First-principles data

crystal  space group  system  theory  lattice constant a [Å]  lattice constant b [Å]  lattice constant c [Å]  density [g/cm³]  mean distance to the nearest neighbour [Å]  shortest distance from Ge to its first shell of neighbours [Å]
WGeSi  Pm, #6  biaxially strained by -1% in the (001) plane  DFT (PBE)  4.611  4.605  8.095  11.00  2.627  2.622